Simulation summary

compound, symmetry, functional, result
half-Heusler NiLuSb, F-43m, r2SCAN, E_f -0.9 eV atom⁻¹
Fe12Tb2P7, Pm, r2SCAN, E_f -0.6 eV atom⁻¹
InKBr4, Pnna, "strained cells' levels (r2SCAN, without spin-orbit coupling)", hole deformation potential 0.8 eV
Pt4Mg3Sc, Pmma, r2SCAN, volume 16 Å^3/atom
Mo2ScO6, P21/c, HSE06, calculated electronic band gap 0.0 eV
ordered Mg0.5Hg0.25Zn0.25Se, I-42m, HSE06, calculated smallest valence-to-conduction band separation at the same k-point 2.13 eV; calculated electronic band gap E_g with SOC included 2.00 eV
Pb2Te3, C2/c, perturbation theory (r2SCAN), AMSET input high-frequency relative permittivity 19.5
IrLa5S4, I4/m, r2SCAN, rigidity modulus 32 GPa; Young's modulus of elasticity 84 GPa
CuY2Te, Cmcm, Boltzmann equation in r2SCAN, "off-diagonal fraction κ_OD/κ_L at room temperature (BTE, r2SCAN) 6.42 %; mean fractional phonon linewidth at room temperature from r²SCAN Boltzmann transport calculations 2.06 %"
beta-WB, -, r2SCAN, "phonon-limited resistivity at room temperature along the most conductive direction (r2SCAN) 11.26 μΩ·cm; maximum-to-minimum directional resistivity ratio from the r²SCAN functional 1.47; phonon-limited resistivity at 77 K from the Ziman formula (r2SCAN) 1.69 μΩ·cm; temperature coefficient of the phonon-limited resistivity at room temperature in r2SCAN 0.403 % per K; τ_Drude (300 K, r2SCAN) 6.8 fs; ħω_p (r²SCAN) 7.45 eV"
HgAu2GeTe3Se, Cm, r2SCAN+rVV10, E_f 0.0 eV atom⁻¹
Ga2AgAsSe2, I-4m2, a fit to the RPA's screening (on r2SCAN's bands), inverse range of the dielectric screening 1.20 Å⁻¹